Computed values

Calculations on the (110) surface of Mg2CdZnSe4 in Pmn21 with r²SCAN yield an E_surf of 0.4 J/m².
With GGA-PBEsol, we obtain for the (103) ThCr2Si2-type LaIr2Si2 surface an E_surf of 1.7 J/m².
With r²SCAN+rVV10, we obtain for the (111) monoclinic SnC6P2H18Cl4 surface in #14 an E_surf of 0.2 J/m².
With r²SCAN+rVV10, we obtain for the (111) tetragonal PbSn3 surface in #115 an E_surf of 0.6 J/m².
With r²SCAN, we obtain for the (120) monoclinic Lu7Y8RuO16(O2)8 surface in #8 an E_surf of 0.9 J/m².
Calculations on the (20-21) surface of Ti6Ga2O in P-3m1 with r²SCAN yield an E_surf of 1.9 J/m².
With r²SCAN, we obtain for the (010) surface of TlGa15Mo8O48 in Fmm2 an E_surf of 0.7 J/m².
With r²SCAN, we obtain for the (110) surface of Mo3Al2N in P4132 an E_surf of 2.0 J/m².